DFT results

* B2 TiRu: r2SCAN meta-GGA mean Bader atomic volume of titanium 9.1 Å^3, mean Bader atomic volume of ruthenium 19.7 Å^3
* monoclinic Fe5Si3O12 (space group #9): r2SCAN+U electron DOS effective mass 6.3 mₑ, CB effective density of states at 300 K 3.9e+20 per cm³, CB1–CB2 separation within the CBM spin channel 0.00 eV, spin splitting between the conduction band edges 0.05 eV, m_h 35 mₑ, hole DOS effective mass 14 mₑ
* tetragonal Pd-Cu-Ga compound Pd12CuGa3 (space group #123): r2SCAN meta-GGA Im ε_inter at ħω = 0.5 eV 133, Im ε_inter at ħω = 0.75 eV 86, Im ε_inter at ħω = 1 eV 44, Im ε_inter at ħω = 1.25 eV 29, Im ε_inter at ħω = 1.5 eV 23, Im ε_inter at ħω = 2 eV 21
* Ba3ScP3 (space group P21/c): r2SCAN+rVV10 shifted to the HSE06 gap theoretical onset energy in excess of the band gap E_g 0.08 eV, photon energy at which the direct absorption coefficient reaches 10 μm⁻¹ 2.21 eV, coefficient of direct absorption for 589 nm light 4.1 per μm, ideal solar cell efficiency for a 0.5 μm thick absorber with direct absorption only 20.3 %